the Σ5 (310)[001] symmetric tilt grain boundary in rock-salt TiN by r²SCAN (remark: not checked against measurements) => γGB 1.994 J m-2, excess volume per unit area 0.64 Å
(-1 -1 2 1)/(-1 1 0 0) asymmetric grain boundary (37°) in hcp Ru by RPBE (remark: not checked against measurements) => γGB 2.08 J m-2